DFT results

amorphous InGaZnO<sub>4</sub> cooled from the melt at 3 K/ps, O atom (neighbours Ga at 1.80 Å (which has 4 O), Zn at 1.91 Å (4 O), In at 2.21 Å (5 O); 3.5 Å from the defect) at an O vacancy holding one H (charge -1; as H on metal; the missing O was bonded to 2 In and 1 Ga; nearest metals Ga at 1.5 Å, In at 1.8 Å, In at 2.3 Å, Zn at 3.1 Å and Zn at 3.2 Å) | LAK on r2SCAN geometries (remark: such values missed their lab check; a learned potential made the glass; it may ionize in a larger cell; metals trap two of the electrons, and in HSE06 such forms are almost never as stable as charge +1; the sign means little, as η is near 1) | quadrupole coupling C_Q of ¹⁷O 4.40 MHz | field-gradient asymmetry η 0.91
a-SiBCN containing 8 at.% H (Si<sub>28</sub>B<sub>24</sub>N<sub>54</sub>C<sub>8</sub>H<sub>10</sub> cell), one CO2 molecule, bottleneck in one cell, ring of 5 Si + 4 B + 1 C + 8 N, center 1.32 Å from the closest atom of the pristine glass, closest contact d(O–H) = 2.04 Å | rev-vdW-DF2 on r2SCAN+rVV10 geometries (remark: not checked against measurements; the glass is a bond-switching model; for the intact gas, which may also react with the glass) | barrier to permeation (highest point of the easiest path through the glass, relative to the free gas) 0.95 eV | barrier to diffusion (highest point of the easiest path through the glass, relative to the lowest site) 1.38 eV